DFT results

Zn₅Fe₄ (space group I4/mmm) | r2SCAN | hyperbolic bandwidth: 0.00 eV | mean interband ε″ (800–2500 nm): 27
Th₂CeLi₃Te₆ (space group C2/m) | r2SCAN+rVV10 | D(EF): 0.67 per eV per atom
HfInAgTe₃ (space group P2₁/m) | r2SCAN+rVV10 | principal component of the electric field gradient at the hafnium site: -9.19 ×10²¹ V/m² | asymmetry parameter of the electric field gradient at Hf: 0.21 | modulus of the hafnium nuclear quadrupole coupling e²Qq/h: 748 MHz | highest NQR transition frequency for Hf: 160 MHz
Cd₃Tl₂F₈ (space group C2/m) | r2SCAN | E_f: -2.3 eV atom⁻¹
LaCa₂GeN (space group P4/mmm) | r2SCAN | 450 nm reflectance: 39 % | 550 nm reflectance: 36 % | 633 nm reflectance: 35 % | 650 nm reflectance: 35 %
CuAgF₃ (space group C2/m) | r2SCAN | distance to the convex hull: 17 meV/atom | E_coh: 3.44 eV atom⁻¹ | mass per unit volume: 5.90 g/cm^3
Au₂IrSc₈ (space group C2/m) | r2SCAN | N_3d(EF) of Sc in states/(eV·Sc atom): 0.39 | N_5d(EF) of Ir in states/(eV·Ir atom): 0.091 | N_5d(EF) of Au in states/(eV·Au atom): 0.042
Al₃OsY₁₀ (space group P6₃/mmc) | r2SCAN | N_4d(EF) of Y in states/(eV·Y atom): 0.80 | N_5d(EF) of Os in states/(eV·Os atom): 0.16 | N_3p(EF) of Al in states/(eV·Al atom): 0.35